PBEsol ΔSCF on r²SCAN+rVV10 geometries predicts that an O atom (in HO2; bonded to H and O) of reacted O2 (turned into HO2 (with H from the slab, on Si)) on α-cristobalite SiO2(101) with 4.9 Si-H per nm² (coverage 0.61 per nm²) (remark: its lab check passed, but had no case like this; other products may be lower; less sure, as electrons probably drifted into a level that the hole pulls down) has a BE(O 1s) relative to E$_{vac}$ of the surface prior to adsorption (single-line experimental calibration) of 539.71 eV and an O 1s binding energy shift relative to the substrate peak of 2.01 eV.